Ba8P4SO (C2/m) / PBEsol (remark: doubtful: the cell and its end members may not have kept one structure) / energy of mixing from Ba4P2O and Ba4P2S in the Cmce structure: 3.846 meV/atom